Simulation summary

| compound | method | result |
|---|---|---|
| Fd-3m YNi2(111) on P312 SrGeTeO6(0001) | r²SCAN+rVV10 | shortest distance across 1.96 Å; interface dipole 2.97 eV |
| tetragonal titanium hydride (101)/anti-Ruddlesden–Popper Ca$_4$Bi$_2$O(001) junction | r²SCAN+rVV10 | shortest distance across 2.29 Å; interface dipole 1.02 eV |
| P213 PtAl(100) on R-3 MgTiO3(10-14) | r²SCAN+rVV10 | shortest distance across 1.81 Å; interface dipole 0.68 eV |
| C15 YRh$_2$(110)/orthorhombic antiperovskite Sr$_3$SiO(100) junction | r²SCAN+rVV10 | shortest distance across 2.40 Å; interface dipole 2.19 eV |
| monoclinic Nb$_2$Se(001)/hexagonal SrAgP(10$\bar{1}$2) junction | r²SCAN+rVV10 | shortest distance across 2.68 Å; interface dipole 0.28 eV |
| Pm-3n Nb3Sn(110) on C2/c Ta2O5(100) | r²SCAN+rVV10 | shortest distance across 2.12 Å; interface dipole -0.73 eV |
| orthorhombic nickel monosilicide (001)/ferroelectric orthorhombic zirconia(100) junction | r²SCAN+rVV10 | shortest distance across 1.71 Å; interface dipole 0.31 eV |
| orthorhombic ruthenium diantimonide (110)/orthorhombic indium phosphate (001) junction | r²SCAN+rVV10 | shortest distance across 2.10 Å; interface dipole -0.06 eV |
| Fddd TiSi2(111) on P63/mmc WSe2(0001) | r²SCAN+rVV10 | shortest distance across 3.04 Å; interface dipole 0.15 eV |
| L12 ScRh$_3$(110)/rhombohedral CaPdF$_6$(01$\bar{1}$2) junction | r²SCAN+rVV10 | shortest distance across 1.98 Å; interface dipole -3.07 eV |
| foordite tin niobate (100)/orthorhombic disilicon dinitride oxide (100) junction | r²SCAN+rVV10 | shortest distance across 2.07 Å |
| L21 Co$_2$MnGe(110)/orthorhombic HfGeTe$_4$(010) junction | r²SCAN+rVV10 | shortest distance across 2.50 Å; interface dipole -0.09 eV |